Calculated properties

| Compound | Space group | System | Method | Remark | Result |
|---|---|---|---|---|---|
| TaTi | Cmmm | under uniaxial strain of -2.4% in the [100] direction | revPBE | - | D(EF) 1.782 states/eV per atom; mean magnitude of the group velocity on the Fermi surface 3.542 10⁵ m/s; energy difference ΔE with respect to the unstrained lattice 2.164 meV/atom; uniaxial stress σ (positive in tension) -1.657 GPa |
| Ag | Im-3m | - | LDA | - | D(EF) 0.276 states/eV per atom; mean magnitude of the group velocity on the Fermi surface 14.01 10⁵ m/s; elastic stiffness c11 127.5 GPa; elastic stiffness c12 139.9 GPa; elastic stiffness c44 75.82 GPa |
| BaGa₂ | P6/mmm | same cell size and shape as CaGa₂ | GGA-PBEsol | doubtful | D(EF) 1.299 states/eV per atom |
| rock-salt NV | - | same cell size and shape as VC | LDA | - | D(EF) 0.870 states/eV per atom; mean magnitude of the group velocity on the Fermi surface 4.523 10⁵ m/s |
| rock-salt TiN | Fm-3m | +2% uniaxial strain along [001], other dimensions held | GGA-PBE | - | D(EF) 0.423 states/eV per atom; mean magnitude of the group velocity on the Fermi surface 7.112 10⁵ m/s |
| CoCu₂Ti | P4mm | pressurized to 3 GPa | GGA-PBE | - | D(EF) 0.459 states/eV per atom |
| RuMoP | P-62m | - | GGA-PBE | - | D(EF) 0.785 states/eV per atom |
| ordered Zn₀.₅Cd₀.₅O | P4/mmm | - | rVV10 | - | D(EF) 0.059 states/eV per atom |
| CNTi₂ | P4/mmm | biaxial ε∥ = +2%, (001) plane | GGA-PBEsol | - | D(EF) 0.331 states/eV per atom; mean magnitude of the group velocity on the Fermi surface 5.865 10⁵ m/s; energy difference ΔE with respect to the unstrained lattice 15.14 meV/atom; mean in-plane normal stress in the tension-positive convention 12.06 GPa |
| Ag₅Sr | P6/mmm | - | GGA-PBE | doubtful | D(EF) 0.406 states/eV per atom |
| NZr₃ | R3̄c | - | LDA (VWN) | - | D(EF) 0.836 states/eV per atom |
| AgAuPd₂ | C2/m | pressurized to 15 GPa | GGA-PBE | - | D(EF) 0.527 states/eV per atom; mean magnitude of the group velocity on the Fermi surface 5.703 10⁵ m/s |